{"compound": "4H-CSi", "space_group": "P6_3mc, hexagonal", "system": "C-on-Si antisite defect neighboring Mg at the Si position, 4H polytype, charge +1, spin 3/2, on the hexagonal site of Si and the quasi-cubic site of Si, about Cs symmetry, nucleus: C with 3 Si at 1.85 to 1.86 Å and 1 Mg at 2.13 Å, 3.15 Å from the atom with the most spin, mean of 2 alike", "method": "HSE06", "¹³C Fermi contact term a [MHz]": 14.1, "axial component b of the carbon-13 hyperfine tensor (A∥ = a + 2b) [MHz]": 13.7, "net spin within the atom's Voronoi cell [electrons]": 0.439, "net s-electron spin within the atom's projector augmented-wave sphere [electrons]": 0.014, "atomic p spin population ρp (PAW sphere) [electrons]": 0.239}